compound & space group & system & method & net magnetic moment μ [Bohr magnetons per atom] \\
\hline
rhombohedral VMoF$_6$ (10$\bar{1}$0) & R$\bar{3}$ & thickness t = 4.5 Å & PBEsol & 0.62 \\